Computed values

According to DFT-PBEsol, titanite-type CaGe₂O₅ (space group C2/c) (sheared by +5.4% between the [100] and [010] axes) has an electron effective mass of 0.34 electron masses.
According to DFT-PBEsol, Pb₃Cd₂S₃Te₂ (space group R3m) (under uniaxial strain of +3% in the [1-100] direction, other dimensions fixed) has an electron effective mass of 0.24 electron masses.
At the DFT-HSE06 level, GaB₂NP₂ (space group P3m1) (remark: doubtful) shows an electron effective mass of 0.25 electron masses.
At the DFT-PBEsol level, CsHSe (space group P21/m) shows an electron effective mass of 0.34 electron masses.
At the DFT-r2SCAN level, Sr6TeS4Se (space group C2/m) (at 1 GPa) (remark: doubtful) shows an electron effective mass of 0.40 electron masses.
At the DFT-PBEsol level, Ge₃AsO₄F₃ (space group R3) shows an electron effective mass of 1.78 electron masses.
According to LAK, Ca₂AuO₂I (space group R-3m) has an electron effective mass of 0.58 electron masses.
At the DFT-HSE06 level, GaBN₂ (space group P3m1) ((0001) biaxial strain, ε = +1%) shows an electron effective mass of 0.37 electron masses.
According to DFT-PBEsol, BaSrHf2O6 (space group P4/mmm) has an electron effective mass of 0.46 electron masses.
According to DFT-PBEsol, LaSH (space group P-6m2) (pressurized to 12 GPa) has an electron effective mass of 0.34 electron masses.
At the mBJ level, KYHfTiO₆ (space group F-43m) (pressurized to 4 GPa) shows an electron effective mass of 0.64 electron masses.
According to DFT-PBEsol, Rb₄O₈ICl₃ (space group Imm2) has an electron effective mass of 0.84 electron masses.
At the r2SCAN+D3(BJ) level, C₁₂H₁₆CdN₂S₈ (space group C2/m) ((010) biaxial strain, ε = +0.8%) shows an electron effective mass of 1.83 electron masses.
At the DFT-r2SCAN level, zinc magnesium selenide (ZnMgSe₂) (space group Cm) (ordered Cm structure) shows an electron effective mass of 0.17 electron masses.
According to SCAN+rVV10, cadmium strontium scandium oxide (CdSrSc₄O₈) (space group P-31m) has an electron effective mass of 0.52 electron masses.
At the r2SCAN-L level, InAl₅P₂Sb₄ (space group Cm) shows an electron effective mass of 0.16 electron masses.